{"compound": "TaCu", "system": "(101)-cut slab, approximately 10 Å thick, {221} in cubic notation, with nickel replacing the outermost copper", "method": "HSE06", "calculated bandgap energy [eV]": 0.00}
{"compound": "TiTa2WN4", "space_group": "P3m1", "system": "(11-20) face, t_film = 4.3 Å", "method": "HSE06", "calculated bandgap energy [eV]": 0.00}
{"compound": "VW3CN3", "space_group": "P3m1", "method": "HSE06", "calculated bandgap energy [eV]": 0.00}
{"compound": "NiAgCu3", "space_group": "R3m", "system": "(11-20) face, t_film = 5.2 Å", "method": "PBEsol", "calculated bandgap energy [eV]": 0.00}
{"compound": "OsRu2Pd4", "space_group": "C2/m", "method": "r²SCAN+SOC", "calculated bandgap energy [eV]": 0.00}
{"compound": "Sr2BiF2", "space_group": "I4/mmm", "system": "(1 0 1) face, t_film = 11.6 Å", "method": "PBEsol", "calculated bandgap energy [eV]": 0.00}
{"compound": "FrSnAs", "space_group": "P63mc", "system": "(10-10) surface, 14.6 Å film", "method": "HSE06", "calculated bandgap energy [eV]": 0.00}
{"compound": "V5MnRu4", "space_group": "P4/mmm", "system": "(110) surface, 8.3 Å film", "method": "HSE12s", "calculated bandgap energy [eV]": 0.00}
{"compound": "SrMg2Sn2", "space_group": "P4/nmm", "system": "(1 0 0) face, t_film = 7.1 Å", "method": "HISS+SOC", "calculated bandgap energy [eV]": 0.39}
{"compound": "RbMgRhCl6", "space_group": "P312", "system": "(11-20) surface, 9.4 Å film", "method": "PBEsol", "calculated bandgap energy [eV]": 0.87}
{"compound": "Be6CdHgS8", "space_group": "F-43m", "method": "SCAN0", "calculated bandgap energy [eV]": 4.55}
{"compound": "TaCu2", "space_group": "P6/mmm", "system": "(11-20) face, t_film = 10.5 Å", "method": "HSE06", "calculated bandgap energy [eV]": 0.00}
{"compound": "LaAlGe2", "system": "(001)-cut slab, ≈7-Å-thick layer with the outermost Al substituted by Cu, indices in the ordered crystal's lattice basis", "method": "HSE06", "calculated bandgap energy [eV]": 0.00}
{"compound": "TaMoRh8", "space_group": "Cmmm", "method": "HISS", "calculated bandgap energy [eV]": 0.00}
{"compound": "Hf5NbIn2", "space_group": "I4/mmm", "system": "(1 0 0) face, t_film = 10.8 Å", "method": "PBEsol", "calculated bandgap energy [eV]": 0.00}
{"compound": "Ir7NiSn2Ge2", "space_group": "Cm", "method": "HSEsol", "calculated bandgap energy [eV]": 0.00}
{"compound": "BaAgF6", "space_group": "C2/m", "system": "(0 1 0) face, t_film = 3.8 Å", "method": "r²SCAN+D3(BJ)", "calculated bandgap energy [eV]": 0.00}
{"compound": "Cd5SSeTe3", "space_group": "Cm", "system": "(0 1 0) face, t_film = 4.4 Å", "method": "HSE06", "calculated bandgap energy [eV]": 2.82}
{"compound": "ScPd4Au5", "space_group": "P-1", "system": "(0 0 1) face, t_film = 18.2 Å", "method": "WC", "calculated bandgap energy [eV]": 0.00}
{"compound": "SbP3S6", "space_group": "Pmc2_1", "method": "HSEsol", "calculated bandgap energy [eV]": 1.02}
{"compound": "Sc3RhGa2", "space_group": "P4/mmm", "system": "(1 1 0) face, t_film = 7.0 Å", "method": "HSE06", "calculated bandgap energy [eV]": 0.00}
{"compound": "YTi6Sn4", "space_group": "R-3m", "method": "HSE03", "calculated bandgap energy [eV]": 0.00}
{"compound": "In4AlAsSb4", "space_group": "Cm", "method": "LDA", "calculated bandgap energy [eV]": 0.00}
{"compound": "FePt2Ni8", "space_group": "C2/m", "system": "(100) surface, 18.5 Å film", "method": "HSE06", "calculated bandgap energy [eV]": 0.00}